crystal & symmetry & case & functional & remark & result & measured \\
\hline
KLaO6Sn2 & #44 & - & BEEF-vdW & - & lowest optical phonon at the zone centre (negative if imaginary) -94.16 cm⁻¹ & - \\
CsKNaSb & #164 & - & PBEsol & without LO-TO splitting & highest zone-center phonon 145 cm-1 & - \\
galena (lead(II) sulfide) & - & uniaxially strained by -0.5% along [110] & HSE06 & - & calculated smallest direct gap 0.851 eV; energy relative to the unstrained cell 0.141 meV/atom; uniaxial stress, positive in tension -0.338 GPa & unstrained PbS (rocksalt, Fm-3m): smallest direct gap = 0.41 eV (300 K, direct) \\
Br2IK & #194 & - & vdW-DF3-opt1 & without LO-TO splitting & highest zone-center phonon 209 cm-1 & - \\
Pb3ZnSn2Te6 & Amm2 & on the lattice of Pb3CdSn2Te6 & r2SCAN+SOC & - & density of states within about 0.4 eV of the Fermi level 0.127 states/eV per atom & - \\
InIrZnZr & #216 & uniaxially strained by +2% along [110] & WC & - & density of states within about 0.2 eV of the Fermi level 0.237 states/eV per atom; mean Fermi velocity 2.597 10⁵ m/s & - \\
anti-ThCr2Si2-type BiGd2O2 & - & (001) in-plane biaxial strain of -1% & PBEsol & - & magnetic moment 2.79 μB/atom & - \\
HgMgSe3Zn & #156 & - & HSE06 & - & lattice constant a 4.207 Å; lattice constant c 10.29 Å; density 5.551 g/cm³; mean distance to the nearest neighbour 2.539 Å; shortest distance from Se to its first shell of neighbours 2.464 Å; longest distance from Se to its first shell of neighbours 2.655 Å & - \\
HfMo3Nb2 & #65 & - & HSE06 & - & volume 16.9 Å³/atom & - \\
AgCuLaY & #99 & - & r²SCAN & - & formation energy -0.24 eV/atom & - \\
Ce3O8Sn & #221 & - & HSE06 & - & formation energy -3.02 eV/atom & - \\
AlIn3N2Sb2 & #25 & - & PBEsol & without LO-TO splitting & highest zone-center phonon 577 cm-1 & - \\